Simulation summary

Q: What does r2SCAN+U give for LiNiVO4 (lithium nickel vanadium oxide) (P2/c, No. 13)?
A: The minimum swap energy ΔE_swap over pairs of unlike atoms is 0.10 eV.